First-principles data

MgZnCdHgSe4 [I-4] / DFT-HSE06 / lowest zone-centre optic mode frequency (negative when imaginary) 41.81 cm^-1
Ga5PAsSb3 [R3m] / DFT-PBEsol / lowest zone-centre optic mode frequency (negative when imaginary) 34.78 cm^-1
δ-Sb2Te, +1% biaxial strain in the (0001) plane / rVV10 / lowest zone-centre optic mode frequency (negative when imaginary) 25.82 cm^-1
Ga3AlAsSb3 [Pmm2, #25], -1.2% biaxial strain in the (100) plane / SevenNet-0 (machine-learned potential) / lowest zone-centre optic mode frequency (negative when imaginary) 53.02 cm^-1
HfTiSn2C4 [P3m1, #156], -3% biaxial strain in the (11-20) plane, other dimensions held / DFT-PBEsol / lowest zone-centre optic mode frequency (negative when imaginary) 49.13 cm^-1
K2AgOBr [P4/mmm, #123] / DFT-PBEsol / lowest zone-centre optic mode frequency (negative when imaginary) 45.51 cm^-1 / average high-frequency dielectric constant 3.629 / zero-frequency electronic refractive index (directional average) 1.905 / refractive index difference ne − no 0.185
Hf2Au3 [P4/nmm], on the lattice of Ti2Au3 / DFT-r2SCAN / lowest zone-centre optic mode frequency (negative when imaginary) 52.45 cm^-1
TiSTe [R-3m, #166] / HSE06+D3(BJ) / lowest zone-centre optic mode frequency (negative when imaginary) 33.60 cm^-1
TaAsO5 [P4/nmm, #129] / MACE-MPA-0 (machine-learned potential) / lowest zone-centre optic mode frequency (negative when imaginary) -66.13 cm^-1
ordered CdS0.25Se0.75 [Pmmm, #47], on the lattice of Sn4SSe3 / SevenNet-0 (machine-learned potential) / lowest zone-centre optic mode frequency (negative when imaginary) -108.8 cm^-1
Cd4HgSeTe4 [I-4], -2.4% uniaxial strain along [110] / DFT-r2SCAN / lowest zone-centre optic mode frequency (negative when imaginary) 31.34 cm^-1
Rh5Ag [P4/mmm, #123], at 4 GPa / DFT-r2SCAN / lowest zone-centre optic mode frequency (negative when imaginary) 84.43 cm^-1
TiNbSi [P4/nmm, #129] / HISS / lowest zone-centre optic mode frequency (negative when imaginary) 146.9 cm^-1
Cu2HgPbS4 [I-42m, #121] / HSEsol / lowest zone-centre optic mode frequency (negative when imaginary) 47.56 cm^-1
IrO2 [P42/mnm], +2% uniaxial strain along [100] / DFT-HSE06 / lowest zone-centre optic mode frequency (negative when imaginary) 190.3 cm^-1
ordered GaAs0.8Sb0.2 [R3m, #160] / DFT-r2SCAN / lowest zone-centre optic mode frequency (negative when imaginary) 40.48 cm^-1